| Formula | Symmetry | Functional | Mean linear thermal expansion (100 K) [ppm/K] | Mean linear thermal expansion (200 K) [ppm/K] | Mean linear thermal expansion (300 K) [ppm/K] | Mean linear thermal expansion (400 K) [ppm/K] |
|---|---|---|---|---|---|---|
| Au1 Ga1 | Pnma | r2SCAN meta-GGA | 15.5 | 18.0 | 18.5 | 18.8 |